Calculated properties

Q: What does r2SCAN give for HfO2 in the tetragonal P42/nmc structure with Y replacing 6.25% of the cations, charge-balanced by vacancies on 1.56% of the O sites (epitaxially strained to the (111) plane of the polar phase at -1% biaxial strain, in its own lowest-energy orientation, single Hf30Y2O63 SQS) (remark: not checked against measurements; the tetragonal cell is distorted, and is tetragonal only on average)?
A: The short lattice constant of the pseudocubic cell is 5.088 Å, the pseudocubic lattice parameter b_pc, with a_pc ≤ b_pc ≤ c_pc is 5.093 Å and the longest pseudocubic lattice parameter is 5.159 Å.

Q: What does harmonic transition-state theory on optB88-vdW//rev-vdW-DF2 give for *Rh(C2H5)F2 → *Rh(C2H5)F + *F on the Al/Rh-terminated RhAl(110) facet (remark: the same calculation in rev-vdW-DF2 missed its lab check on barriers)?
A: The log10(k_1/s⁻¹), forward step, T = 200 °C is 8.8, the log10(k_1/s⁻¹), forward step, T = 300 °C is 9.5, the log10(k_1/s⁻¹), forward step, T = 400 °C is 10.0 and the base-10 logarithm of the per-site reverse rate constant in s⁻¹ at 300 °C and unit coverages is 7.2.

Task: estimate the HSE06 result for Ir on Si's site in diamond cubic Si in Fd-3m.
Answer: distance between Ir and its nearest neighbor Si in the +1 charge state 2.34 Å, iridium displacement from the lattice site in the +1 charge state 0.05 Å, distance between Ir and its nearest neighbor Si in the 0 charge state 2.32 Å and iridium displacement from the lattice site in the 0 charge state 0.09 Å

Q: What does B2GP-PLYP-D3(BJ)//ωB97X-D3(BJ) give for the gas-phase dissociative ionization e⁻ + NbH5 → NbH4⁺ (rearranged) + H + 2 e⁻ (remark: not checked against measurements)?
A: The minimum energy thermochemically required for the reaction at 0 K is 9.97 eV.

Q: What does r²SCAN+rVV10//rev-vdW-DF2 give for *SiF3I → *SiF3 + *I on the Co/Si-terminated CoSi(100) facet (remark: the same calculation in rev-vdW-DF2 missed its lab check; the slab's lower magnetic state isn't used)?
A: The activation barrier relative to the adsorbed reactant is 0.23 eV and the apparent activation barrier, referenced to the gas-phase reactant is -0.61 eV.

Q: What does HSE06 on r²SCAN geometries give for an O atom (bonded to 1 In, 1 Ga and 1 Zn; 3.19 Å from the defect) at interstitial H (charge -1; as H on metal; nearest metals Zn at 1.6 Å, Zn at 1.8 Å, Ga at 2.6 Å, Zn at 2.7 Å and In at 3.2 Å) in amorphous InGaZnO4 (remark: such values missed their lab check; a learned potential made the glass; usually not the lowest form at this charge)?
A: The C_Q (e²qQ/h) of ¹⁷O is 5.32 MHz.

Q: What does r2SCAN give for diffusion of interstitial F in wurtzite zinc oxide (path: the lowest for long-range travel within one plane, charge -1) (remark: not checked against measurements)?
A: The migration barrier E_m is 0.69 eV.

Task: estimate the r²SCAN with HSE06 band edges result for Bi on Al's site in α-Al2O3 in R-3c (with the pure elements as reservoirs) (remark: not checked against measurements).
Answer: defect formation energy with E_F halfway between the VBM and CBM 9.11 eV and equilibrium charge state for a mid-gap Fermi level 0.00 e

Task: estimate the RPBE//rev-vdW-DF2 result for the elementary step H2O(ads) + Cl(ads) → HCl(ads) + OH(ads) on tetragonal MoSi2(112) with Si termination (remark: not checked against measurements).
Answer: ΔE_rxn (species adsorbed separately) 0.31 eV

Q: What does transition-state theory with Eckart tunneling on ωB97M-V//ωB97X-D3(BJ) give for the gas-phase oxygen transfer RhCl3 + N2O → RhOCl3 + N2 (remark: this method missed its lab check on rates; a ground state's spin is unsure)?
A: The log₁₀ reaction probability per collision (100 °C, high-pressure limit) is -18.3, the log₁₀ reaction probability per collision (200 °C, high-pressure limit) is -15.1, the log₁₀ reaction probability per collision (300 °C, high-pressure limit) is -13.1 and the log₁₀ reaction probability per collision (400 °C, high-pressure limit) is -11.6.

Q: What does ωB97M-V//ωB97X-D3(BJ) give for the gas-phase dissociation GeMe(CF3)⁻ → GeMe⁻ + CF3 (remark: not checked against measurements)?
A: The 0 K dissociation energy is 3.49 eV.

Q: What does binary-encounter-Bethe (BEB) theory on Hartree-Fock orbitals with an ωB97M-V threshold give for gaseous SiH(NMe2)3 (name: tris(dimethylamino)silane (3DMAS)) (remark: not checked against measurements)?
A: The σ_max (total electron-impact ionization) is 26.3 Å² and the electron energy at which the ionization cross section peaks is 76 eV.